- 3-atom Co cluster on bare CoSi2(111), ending in a Si-Co-Si trilayer, lowest-energy structure lying parallel to the surface: r2SCAN+rVV10 (remark: the flat form isn't level) shortest Co-Co distance within the cluster 2.39 Å, shortest distance to a surface Si atom 2.25 Å, net Bader charge on the cluster -0.12 e, net Hirshfeld spin moment on the cluster 5.0 μB, adhesion energy against the free cluster frozen in this shape (positive if bound) 11.16 eV